ωB97X-D3(BJ) run on transition state of the gas-phase addition Nb((CH3)3CN)(N(CH3)2)3 + Si2H6 → Nb(SiH3NC(CH3)3)(N(CH3)2)3(SiH3), singlet path finished: unsigned imaginary frequency νi = 229 cm^-1, length of the additional Nb-Si bond between the two reactants = 2.90 Å, Nb–Si Mayer BO (additional inter-reactant bond) = 0.26, net Hirshfeld charge on the first reactant moiety = 0.28 e
ωB97X-D3(BJ) run on first-order saddle point on the gas-phase ligand-exchange pathway from NbBr5 + BCl3 to NbBr4Cl + BBrCl2, singlet path, step 1 of 2 finished: unsigned imaginary frequency νi = 106 cm^-1, net Hirshfeld charge on the first reactant moiety = 0.05 e